Computed values

| Compound | Space group | System | Method | Remark | Result |
|---|---|---|---|---|---|
| ZrMo4 | I4/m | (100) surface, 14.3 Å film | HSE06 hybrid DFT | - | density of electronic states g(E) within roughly 0.2 eV on either side of the Fermi level 0.619 states/eV per atom |
| FeZr₃Si₃ | C2/m, no. 12 | point defect Mn_Fe, 1 of 6 replaced | GGA-PBEsol | - | substitution energy 0.35 eV |
| Ru₂Ag₃LiO₆ | C2/m, no. 12 | (010) slab, 4.4 Å thick film | BEEF-vdW | - | density of electronic states g(E) within roughly 0.2 eV on either side of the Fermi level 0.196 states/eV per atom; spin polarisation in the vicinity of the Fermi level 63.83 %; largest local magnetic moment (spin contribution) 0.536 μ_B |
| BeZnS2 | Cm | (11-20) surface, 3.6 Å film | DFT-LDA | - | electron affinity (EA) 3.14 eV |
| Al₅Ru₆Mo | Immm, no. 71 | (001) slab, 19.0 Å thick film | vdW-DF3-opt2 | - | vacuum work function 4.89 eV |
| InNaK₂P₂ | C2/c, no. 15 | point defect Se_P, 1 of 8 replaced | GGA-PBEsol | doubtful: the moment doesn't fit the electron count, so bands are partly filled on this k-mesh | M_tot per cell 0.555 μ_B; largest local magnetic moment (spin contribution) 0.044 μ_B |
| ZnSr₂PAs | Cmc2₁, no. 36 | (100) slab, 4.2 Å thick film | optB88-vdW | doubtful: it includes the strain energy of another functional's geometry | γ_surf 0.91 J/m^2 |
| RbK₃Ge₂I₈ | Amm2, no. 38 | - | GW (G0W0@r²SCAN) | - | theoretical E_gap 1.66 eV |
| Ag2GeS2Se | Cmc21 | - | r²SCAN+SOC | doubtful: it includes the strain energy of another functional's geometry | ΔEf -0.29 eV per atom |
| SnLa₄AsS₂ | P2/m, no. 10 | point defect Pb_As, 1 of 4 replaced | r²SCAN+SOC | - | density of electronic states g(E) within roughly 0.4 eV on either side of the Fermi level 0.344 states/eV per atom |
| K2NiF4-type Ca₂SiO₄ | - | (001) slab, 17.4 Å thick film | HSE06 hybrid DFT | - | electron affinity (EA) 0.70 eV |
| CrRbC₂O₆ | R3̄, no. 148 | - | HSE06 hybrid DFT | - | lattice parameter a 4.799 Å; lattice constant c 19.38 Å |
| Zn2SnSiN4 | I-4 | - | r²SCANh | - | theoretical widest gap in the density of states around EF 2.638 eV; theoretical occupied-unoccupied gap 2.638 eV |
| Mn₃Cr₂V | P4/mmm, no. 123 | (110) slab, 9.9 Å thick film | HSE06 hybrid DFT | - | density of electronic states g(E) within roughly 0.2 eV on either side of the Fermi level 0.569 states/eV per atom |
| AgCoY₂ | P4/mmm, no. 123 | (110) slab, 9.5 Å thick film | HSE06 hybrid DFT | doubtful | density of electronic states g(E) within roughly 0.2 eV on either side of the Fermi level 0.527 states/eV per atom |
| SnAgY₂ | P4/mmm, no. 123 | - | r2SCAN meta-GGA | - | lattice parameter a 5.045 Å; lattice constant c 3.980 Å |
| PdMo₂V₃ | P4/mmm, no. 123 | neutral point defect v_Pd, 24-atom simulation cell, with respect to the elemental phases | vdW-DF-cx | doubtful: it includes the strain energy of another functional's geometry | E_f 2.53 eV |
| WMn4Ru | F-43m | Mo substituting for W, 1 in 4 | r2SCAN meta-GGA | - | lattice parameter a 6.569 Å; mean dopant–neighbour distance over the 16 closest atoms 2.756 Å; relative change in volume per atom -0.018 % |
| GaPd₂Mn | I4/mmm, no. 139 | neutral point defect Mn_Pd, 32-atom simulation cell, with respect to the elemental phases | GGA-PBEsol | - | E_f 1.37 eV |
| VTa₂TiC₃ | R3m, no. 160 | neutral point defect Taᵢ, 28-atom simulation cell, with respect to the elemental phases | MACE-MPA-0 (machine-learned potential) | - | E_f 5.44 eV |
| FeIrB | Fdd2 | - | MACE-MPA-0 (machine-learned potential) | - | lowest ω_opt(Γ) (< 0 if imaginary) 81.49 1/cm |
| YSc6N7 | Immm | O substituting for N (site 4 of 4), 1 in 14 | MACE-MPA-0 (machine-learned potential) | - | substitution energy -3.38 eV |
| V₂TiHfO₈ | Pm, no. 6 | - | HSE06 hybrid DFT | - | magnetization M 0.17 Bohr magnetons per atom |
| Pb₃ScBa₄O₁₂ | Im3̄m, no. 229 | point defect As_Pb, 1 of 6 replaced | HLE17 | - | density of electronic states g(E) within roughly 0.4 eV on either side of the Fermi level 0.531 states/eV per atom |
| ZnLi₂SiSeSTe₂ | P1, no. 1 | - | r2SCAN meta-GGA | - | ΔEf -0.82 eV per atom |
| RbGeF₂Cl | P2₁/m, no. 11 | - | optB88-vdW | - | electron effective mass 1.03 m₀ |
| In₂Sc₃YN₆ | P3m1, no. 156 | point defect P_N (site 1 of 6), 1 of 24 replaced | GGA-PBEsol | - | substitution energy 2.54 eV |
| BeGeN₂ | Pna2₁, no. 33 | (100) slab, 7.7 Å thick film | HSE06 hybrid DFT | - | E_vac − E_VBM 6.15 eV |
| ZnPtRhSc | F4̄3m, no. 216 | (110) slab, 4.4 Å thick film | r2SCAN meta-GGA | - | average nearest-neighbor distance ⟨dNN⟩ 2.600 Å; distance between the top and bottom atomic planes of the slab 2.538 Å; minimum atomic pair distance r_min 2.570 Å |
| CaCuAs | I41md | - | DFT-LDA | - | density of electronic states g(E) within roughly 0.4 eV on either side of the Fermi level 0.295 states/eV per atom |
| GaMo₂C MAX phase | P6₃/mmc, no. 194 | point defect W_Mo, 1 of 16 replaced | r2SCAN meta-GGA | - | substitution energy 0.40 eV |
| Cu₂RuHf₃ | P4/mmm, no. 123 | (110) slab, 9.1 Å thick film | optB88-vdW | - | vacuum work function 3.86 eV |